First-principles data

1. RbLiSe in P4/nmm: r²SCAN+rVV10 magnetic moment 0.00 μB/atom
2. tetraarsenic triselenide (As4Se3) in Pnma: r²SCAN+D4 magnetic moment 0.00 μB/atom
3. Sc2RuIn in Fm-3m: r2SCAN magnetic moment 0.00 μB/atom
4. Nb3BeC in Cmcm: r2SCAN magnetic moment 0.00 μB/atom
5. Nb3Re2C in P4132: r2SCAN magnetic moment 0.00 μB/atom
6. TiVN in P31m: r2SCAN magnetic moment 0.00 μB/atom
7. Sr2CaRh in Cmcm: LDA magnetic moment 0.00 μB/atom
8. Li2SrBi2 in P4/nmm: r²SCAN+rVV10 magnetic moment 0.00 μB/atom
9. ScGaO3 in P-3c1: PBE0 magnetic moment 0.00 μB/atom
10. PdZrF6 in R-3: r2SCAN magnetic moment 0.00 μB/atom
11. Nb3Si2 in P4/mbm: r2SCAN magnetic moment 0.00 μB/atom
12. NdPtGe in I41md: r2SCAN (remark: 4f moments left out) magnetic moment 0.00 μB/atom
13. GdPt2O4 in I41/a: r2SCAN (remark: the magnetic order is undecided) magnetic moment 0.00 μB/atom
14. hexagonal antiperovskite NaBa3N: r2SCAN (remark: the magnetic order is undecided) magnetic moment 0.09 μB/atom
15. NaSi2P3 in Cmc21: r²SCAN+rVV10 magnetic moment 0.00 μB/atom
16. ZnIn2GeN4 in I-42m: HSE06+D3 magnetic moment 0.00 μB/atom
17. YZnPO in R-3m: HSE06 magnetic moment 0.00 μB/atom
18. Li4WO5 in I4: r2SCAN magnetic moment 0.00 μB/atom
19. CaSe2 in I4/mcm: r2SCAN magnetic moment 0.00 μB/atom
20. AgMg2AlTe4 in I-42m: HSEsol magnetic moment 0.00 μB/atom
21. cadmium metagermanate ilmenite in R-3: HSE06 magnetic moment 0.00 μB/atom
22. TiMn2 in P63/mmc: r2SCAN magnetic moment 0.00 μB/atom
23. Ba2Cu2ZrS5 in C2/m: HSE06 magnetic moment 0.00 μB/atom
24. AgAlSiO4 in R3c: r2SCAN magnetic moment 0.00 μB/atom
25. Nd4OsIn in F-43m: r2SCAN (remark: 4f moments left out) magnetic moment 0.00 μB/atom
26. La4BiSe3 in Pmmm: r2SCAN magnetic moment 0.00 μB/atom
27. Zn3PBr2Cl in Pm: HSEsol magnetic moment 0.00 μB/atom
28. ordered CaHg0.5Zn0.5S2 in I-42m: r2SCAN magnetic moment 0.00 μB/atom
29. hexagonal cadmium(II) telluride: r²SCAN+rVV10 magnetic moment 0.00 μB/atom
30. SnGe4O9 in C2: r2SCAN magnetic moment 0.00 μB/atom
31. CaTaN2 in R-3m: PBEsol magnetic moment 0.00 μB/atom
32. Bi2Ge2S5 in Pnma: r²SCAN+rVV10 magnetic moment 0.00 μB/atom